Calculated properties

formula  symmetry  theory  remark  enthalpy of formation [eV/atom]
tetragonal ZnIn2GeN4  I-42m  DFT-LDA  doubtful: it includes the strain energy of another functional's geometry  -0.28
RbBeSb  P-6m2  DFT (PBEsol)  -  -0.20
tetragonal Pt4Pd6LiCu  I4/mmm  r2SCAN+SOC  -  -0.11
monoclinic TaNbAsP3  Cm  r2SCAN+SOC  doubtful: it includes the strain energy of another functional's geometry  -0.71
trigonal In2Al4N3As3  P3m1  DFT-LDA  -  -0.46
trigonal Mg2Y2LuIn  P-3m1  DFT (PBEsol)  -  -0.26
monoclinic SrCa5Ga4As8  C2  r2SCAN meta-GGA  -  -1.02
cubic NaYRuH6  F-43m  revTPSS  -  -0.47